First-principles data

## amorphous indium gallium zinc oxide with an atomic ratio of In:Ga:Zn = 3:2:1, O atom (bonded to 2 In and 2 Zn; 3.68 Å from the defect) at an O vacancy (charge +2; the missing O was bonded to 2 In, 1 Ga and 1 Zn; nearest metals Ga at 2.0 Å, In at 2.1 Å, Zn at 2.2 Å, In at 2.2 Å and In at 3.4 Å)
r2SCAN meta-GGA results
remark: such values missed their lab check; a learned potential made the glass
¹⁷O C_Q: -1.69 MHz
asymmetry parameter η of the electric field gradient tensor: 0.55

## amorphous Ga-Zn oxide (Ga:Zn = 5:1), O atom (neighbours Ga at 1.77 Å (which has 4 O), Ga at 1.79 Å (4 O); 2.09 Å from the defect) at an O vacancy (charge +2; the missing O was bonded to 3 Ga; nearest metals Ga at 1.6 Å, Ga at 2.2 Å, Ga at 2.6 Å, Ga at 3.3 Å and Ga at 3.4 Å)
r2SCAN meta-GGA results
remark: such values missed their lab check; a learned potential made the glass; includes a lasting rearrangement of the glass
¹⁷O C_Q: -5.20 MHz
asymmetry parameter η of the electric field gradient tensor: 0.76

## amorphous In-Ga-Zn oxide (In:Ga:Zn = 2:1:3), O atom (bonded to 1 Ga and 3 Zn; 3.18 Å from the defect) at an O vacancy (charge +2; the missing O was bonded to 3 In and 1 Zn; nearest metals In at 2.3 Å, In at 2.3 Å, In at 2.4 Å, Zn at 2.8 Å and Zn at 3.3 Å)
r2SCAN meta-GGA results
remark: such values missed their lab check; a learned potential made the glass
¹⁷O C_Q: 2.91 MHz
asymmetry parameter η of the electric field gradient tensor: 0.59

## amorphous In-Zn oxide (In:Zn = 1:5), O atom (bonded to 4 Zn; 2.97 Å from the defect) at an O vacancy holding two H (charge +2; as one H on metal and a hydroxyl; the missing O was bonded to 2 In and 2 Zn; nearest metals Zn at 1.8 Å, In at 2.4 Å, In at 2.4 Å, Zn at 2.8 Å and Zn at 3.6 Å)
LAK on r2SCAN geometries results
remark: such values missed their lab check; a learned potential made the glass
¹⁷O C_Q: 1.82 MHz

## amorphous In-Ga oxide (In:Ga = 2:1), O atom (bonded to 3 In and 1 Ga; 3.33 Å from the defect) at interstitial H (charge -1; as H on metal; nearest metals Ga at 1.7 Å, In at 1.9 Å, Ga at 3.0 Å, In at 3.2 Å and In at 3.4 Å)
LAK on r2SCAN geometries results
remark: such values missed their lab check; a learned potential made the glass; the structure isn't a minimum in HSE06; usually not the lowest form at this charge
¹⁷O C_Q: -1.72 MHz

## a-In-Ga-O (cation ratio In:Ga = 3:1), O atom (bonded to 4 In at 2.09 to 2.56 Å), sample 6, generated by quenching, no defect introduced
HSE06 on r2SCAN geometries results
remark: such values missed their lab check; a learned potential made the glass; the sign means little, as η is near 1
¹⁷O C_Q: -2.60 MHz

## amorphous In2O3, O atom (bonded to 3 In; 3.40 Å from the defect) at an O vacancy with one H 3.3 Å away (charge -1; as H on metal; the missing O was bonded to 3 In; the metals nearest to the vacant site are In at 1.4 Å, In at 1.9 Å, In at 2.3 Å, In at 3.1 Å and In at 3.8 Å)
LAK on r2SCAN geometries results
remark: such values missed their lab check; a learned potential made the glass; metals trap two of the electrons, and in HSE06 such forms are almost never as stable as charge +1
¹⁷O C_Q: 5.07 MHz

## a-Ga-Zn-O (cation ratio Ga:Zn = 2:1), O atom (bonded to 3 Ga; 3.77 Å from the defect) at interstitial H (charge -1; as a hydroxyl; nearest metals Ga at 2.4 Å, Zn at 2.7 Å, Ga at 2.7 Å, Ga at 3.0 Å and Zn at 3.1 Å)
LAK on r2SCAN geometries results
remark: such values missed their lab check; a learned potential made the glass; metals trap two of the electrons
¹⁷O C_Q: 3.35 MHz

## amorphous indium gallium zinc oxide with an atomic ratio of In:Ga:Zn = 1:4:1, O atom (bonded to 1 In and 2 Ga at 1.86 to 2.11 Å), sample 7, generated by quenching, no defect introduced
HSE06 on r2SCAN geometries results
remark: such values missed their lab check; a learned potential made the glass
¹⁷O C_Q: 5.79 MHz

## amorphous indium gallium zinc oxide with an atomic ratio of In:Ga:Zn = 1:3:6, O atom (bonded to 2 In and 1 Ga; 3.53 Å from the defect) at an O vacancy (charge 0; the missing O was bonded to 2 Ga and 1 Zn; nearest metals Ga at 1.0 Å, Ga at 2.0 Å, Zn at 2.4 Å, Zn at 3.1 Å and Zn at 3.6 Å)
HSE06 on r2SCAN geometries results
remark: such values missed their lab check; a learned potential made the glass
¹⁷O C_Q: 3.22 MHz

## a-InGaZnO$_{4}$ (low density, 5.24 g/cc), O atom (bonded to 1 Ga and 3 Zn; to 1 Ga and 2 Zn without the defect; 2.57 Å from the defect) at an O vacancy with one H 2.6 Å away (charge -1; as H on metal; the missing O was bonded to 2 In and 2 Zn; the metals nearest to the vacant site are In at 1.6 Å, In at 2.0 Å, Zn at 2.2 Å, Zn at 2.3 Å and Ga at 3.4 Å)
r2SCAN meta-GGA results
remark: such values missed their lab check; a learned potential made the glass; metals trap two of the electrons, and in HSE06 such forms are almost never as stable as charge +1
¹⁷O C_Q: 3.89 MHz
asymmetry parameter η of the electric field gradient tensor: 0.54

## a-Ga-Zn-O (cation ratio Ga:Zn = 1:2), O atom (bonded to 4 Zn at 1.94 to 2.23 Å), sample 4, generated by quenching, no defect introduced
r2SCAN meta-GGA results
remark: such values missed their lab check; a learned potential made the glass; the sign means little, as η is near 1
¹⁷O C_Q: -0.60 MHz
asymmetry parameter η of the electric field gradient tensor: 0.99

## a-In-Zn-O (cation ratio In:Zn = 5:1), O atom (bonded to 4 In; 3.75 Å from the defect) at an O vacancy with one H 3.4 Å away (charge -1; as H on metal; the missing O was bonded to 3 In and 1 Zn; the metals nearest to the vacant site are In at 1.7 Å, In at 2.0 Å, In at 2.4 Å, In at 2.5 Å and Zn at 3.7 Å)
r2SCAN meta-GGA results
remark: such values missed their lab check; a learned potential made the glass; the structure isn't a minimum in HSE06; it may ionize in a larger cell; metals trap two of the electrons, and in HSE06 such forms are almost never as stable as charge +1
¹⁷O C_Q: 2.36 MHz
asymmetry parameter η of the electric field gradient tensor: 0.74

## amorphous indium gallium zinc oxide with an atomic ratio of In:Ga:Zn = 1:1:2, O atom (bonded to 2 In and 2 Zn; 3.21 Å from the defect) at interstitial H (charge +1; as a hydroxyl; nearest metals Ga at 2.5 Å, Zn at 2.6 Å, Ga at 2.7 Å, In at 2.7 Å and In at 2.8 Å)
r2SCAN meta-GGA results
remark: such values missed their lab check; a learned potential made the glass; includes a lasting rearrangement of the glass
¹⁷O C_Q: 1.15 MHz
asymmetry parameter η of the electric field gradient tensor: 0.61

## amorphous In-Ga-Zn oxide (In:Ga:Zn = 2:3:1), O atom (bonded to 1 In, 1 Ga and 1 Zn; 2.85 Å from the defect) at an O vacancy (charge +2; the missing O was bonded to 2 Ga and 1 Zn; nearest metals Zn at 2.2 Å, In at 2.5 Å, Ga at 2.7 Å, Ga at 3.0 Å and Zn at 3.2 Å)
r2SCAN meta-GGA results
remark: such values missed their lab check; a learned potential made the glass
¹⁷O C_Q: 6.16 MHz
asymmetry parameter η of the electric field gradient tensor: 0.65

## amorphous In-Ga-Zn oxide (In:Ga:Zn = 4:1:1), O atom (bonded to 3 In and 1 Zn; 2.79 Å from the defect) at an O vacancy holding one H (charge -1; as H on metal; the missing O was bonded to 3 In; nearest metals In at 1.4 Å, In at 2.2 Å, In at 2.6 Å, In at 3.6 Å and Ga at 3.8 Å)
r2SCAN meta-GGA results
remark: such values missed their lab check; a learned potential made the glass; metals trap two of the electrons, and in HSE06 such forms are almost never as stable as charge +1; includes a lasting rearrangement of the glass; the sign means little, as η is near 1
¹⁷O C_Q: 2.77 MHz
asymmetry parameter η of the electric field gradient tensor: 0.95

## amorphous In-Ga oxide (In:Ga = 1:5), O atom (bonded to 3 Ga; 2.80 Å from the defect) at an O vacancy with two H 4.2 and 7.2 Å away (charge +2; as one H on metal and a hydroxyl; the missing O was bonded to 3 Ga; the metals nearest to the vacant site are Ga at 1.9 Å, Ga at 2.2 Å, Ga at 2.3 Å, Ga at 3.0 Å and Ga at 3.0 Å)
LAK on r2SCAN geometries results
remark: such values missed their lab check; a learned potential made the glass
¹⁷O C_Q: 4.71 MHz

## a-In-Ga-O (cation ratio In:Ga = 1:1), O atom (bonded to 3 In at 2.06 to 2.12 Å), sample 5, generated by quenching, no defect introduced
HSE06 on r2SCAN geometries results
remark: such values missed their lab check; a learned potential made the glass
¹⁷O C_Q: 5.76 MHz

## amorphous In-Ga-Zn oxide (In:Ga:Zn = 3:1:1), O atom (bonded to 1 In, 1 Ga and 1 Zn at 1.89 to 2.01 Å), defect-free, quenched sample 5
HSE06 on r2SCAN geometries results
remark: such values missed their lab check; a learned potential made the glass
¹⁷O C_Q: -5.46 MHz

## a-Ga-Zn-O (cation ratio Ga:Zn = 1:5), O atom (bonded to 4 Zn at 1.88 to 2.07 Å), sample 7, generated by quenching, no defect introduced
HSE06 on r2SCAN geometries results
remark: such values missed their lab check; a learned potential made the glass
¹⁷O C_Q: 2.98 MHz

## amorphous indium gallium zinc oxide with an atomic ratio of In:Ga:Zn = 2:1:1, O atom (bonded to 2 In, 1 Ga and 1 Zn; 2.78 Å from the defect) at an O vacancy with one H 3.7 Å away (charge -1; as H on metal; the missing O was bonded to 1 In, 1 Ga and 1 Zn; the metals nearest to the vacant site are In at 2.2 Å, In at 2.6 Å, Ga at 3.3 Å, Zn at 3.6 Å and Ga at 3.8 Å)
r2SCAN meta-GGA results
remark: such values missed their lab check; a learned potential made the glass; it may ionize in a larger cell; metals trap two of the electrons, and in HSE06 such forms are almost never as stable as charge +1; includes a lasting rearrangement of the glass
¹⁷O C_Q: 3.36 MHz
asymmetry parameter η of the electric field gradient tensor: 0.54

## amorphous In-Zn oxide (In:Zn = 1:2), O atom (bonded to 1 In and 2 Zn; 3.93 Å from the defect) at interstitial H (charge -1; as a hydroxyl; nearest metals Zn at 2.4 Å, Zn at 2.5 Å, In at 2.9 Å, Zn at 3.0 Å and In at 3.1 Å)
HSE06 on r2SCAN geometries results
remark: such values missed their lab check; a learned potential made the glass; it may ionize in a larger cell; metals trap two of the electrons, and in HSE06 such forms are almost never as stable as charge +1; includes a lasting rearrangement of the glass
¹⁷O C_Q: 4.67 MHz

## amorphous In-Ga-Zn oxide (In:Ga:Zn = 1:2:1), O atom (neighbours Ga at 1.77 Å (which has 3 O), Zn at 1.98 Å (4 O), In at 2.10 Å (5 O); 3.03 Å from the defect) at an O vacancy (charge 0; the missing O was bonded to 1 In and 2 Ga; nearest metals Ga at 1.6 Å, In at 1.9 Å, Ga at 2.4 Å, Zn at 2.8 Å and In at 3.6 Å)
LAK on r2SCAN geometries results
remark: such values missed their lab check; a learned potential made the glass
¹⁷O C_Q: 5.49 MHz
asymmetry parameter η of the electric field gradient tensor: 0.53

## amorphous indium gallium zinc oxide with an atomic ratio of In:Ga:Zn = 10:1:1, O atom (bonded to 2 In and 1 Ga; 3.65 Å from the defect) at interstitial H (charge +1; as a hydroxyl; nearest metals In at 2.7 Å, In at 2.7 Å, In at 2.7 Å, In at 3.2 Å and In at 3.2 Å)
r2SCAN meta-GGA results
remark: such values missed their lab check; a learned potential made the glass; the structure isn't a minimum in HSE06
¹⁷O C_Q: 3.94 MHz
asymmetry parameter η of the electric field gradient tensor: 0.35

## amorphous In-Ga-Zn oxide (In:Ga:Zn = 1:1:4), O atom (bonded to 1 In and 3 Zn; 2.95 Å from the defect) at an O vacancy holding one H (charge -1; as H on metal; the missing O was bonded to 1 In and 3 Zn; nearest metals Zn at 1.7 Å, Zn at 1.9 Å, Zn at 2.0 Å, In at 2.4 Å and Zn at 3.6 Å)
HSE06 on r2SCAN geometries results
remark: such values missed their lab check; a learned potential made the glass; it may ionize in a larger cell; metals trap two of the electrons, and in HSE06 such forms are almost never as stable as charge +1; includes a lasting rearrangement of the glass; the sign means little, as η is near 1
¹⁷O C_Q: 1.65 MHz

## a-In-Ga-O (cation ratio In:Ga = 1:2), O atom (bonded to 1 In and 2 Ga; 2.62 Å from the defect) at interstitial H (charge +1; as a hydroxyl; nearest metals Ga at 2.3 Å, In at 2.7 Å, Ga at 3.1 Å, In at 3.3 Å and Ga at 3.3 Å)
LAK on r2SCAN geometries results
remark: such values missed their lab check; a learned potential made the glass
¹⁷O C_Q: 4.29 MHz

## a-In-Zn-O (cation ratio In:Zn = 2:1), O atom (bonded to 2 In and 2 Zn; 2.88 Å from the defect) at interstitial H (charge -1; as a hydroxyl; nearest metals Zn at 2.4 Å, Zn at 2.5 Å, Zn at 2.5 Å, Zn at 2.6 Å and In at 3.0 Å)
HSE06 on r2SCAN geometries results
remark: such values missed their lab check; a learned potential made the glass; it may ionize in a larger cell; metals trap two of the electrons, and in HSE06 such forms are almost never as stable as charge +1
¹⁷O C_Q: -2.58 MHz

## amorphous In-Ga-Zn oxide (In:Ga:Zn = 3:1:2), O atom (bonded to 2 In and 2 Zn; 3.29 Å from the defect) at an O vacancy (charge 0; the missing O was bonded to 3 In and 1 Ga; nearest metals In at 1.9 Å, In at 2.1 Å, In at 2.3 Å, Ga at 2.9 Å and Zn at 3.3 Å)
r2SCAN meta-GGA results
remark: such values missed their lab check; a learned potential made the glass
¹⁷O C_Q: 2.53 MHz
asymmetry parameter η of the electric field gradient tensor: 0.77

## Ga$_{2}$O$_{3}$ (amorphous), O atom (bonded to 3 Ga; to 4 Ga without the defect; 2.06 Å from the defect) at an O vacancy holding one H (charge -1; as H on metal; the missing O was bonded to 3 Ga; nearest metals Ga at 1.9 Å, Ga at 2.0 Å, Ga at 2.2 Å, Ga at 3.0 Å and Ga at 3.2 Å)
HSE06 on r2SCAN geometries results
remark: such values missed their lab check; a learned potential made the glass; metals trap two of the electrons
¹⁷O C_Q: 4.91 MHz